Simulation summary

formula; symmetry; case; functional; remark; mean electron mass [m_e]
Ta2WMoO11; R3m, #160; 2D sheet, 2 layers; r2SCAN+rVV10; -; 0.61
Ba2LuInO5; Cm, #8; -; MGGAC; -; 0.43
Rb3TaSe2Po2; Fmm2, #42; -; HSE12; -; 0.90
GeBiTe3; P-31m, #162; -; r2SCAN+D3(BJ); doubtful; 0.19
Ba2HfSe4; I4/mmm, #139; -; r2SCAN+D3(BJ); -; 0.23
KIrS2; P-3m1, #164; -; MS-PBEl; -; 0.46
barium metaniobate (BaNb2O6); Pbam, #55; -; DFT (PBEsol); -; 0.93
Mg4Ge2SnSiN8; C2; -; DFT (PBEsol); doubtful: it relaxed to a cell whose proportions differ from the given one's by over 8%; 0.24
BaCuAs; P213, #198; -; r2SCAN meta-GGA; -; 0.55
Ca3Ga2P4; C2/c, #15; -; r2SCAN+D3(BJ); -; 0.42
Tl3InSc4O8; Pm, #6; -; r2SCAN meta-GGA; -; 0.55
NaTaBr6; C2/m; sheet, 2 layers; HISS+SOC; doubtful; 1.62
AlPSiS; P3m1; sheet, 3 layers; r2SCAN+D3(BJ)-ATM; doubtful: the gap is so narrow that the bands may be inverted; 0.67
B12SbP; R3m; -; r2SCAN meta-GGA; -; 0.33
Rb4IBr3F4; Amm2, #38; -; r2SCAN-L; -; 1.28
Li4Tl2Al2Se3S5; P1, #1; -; r2SCAN meta-GGA; -; 0.40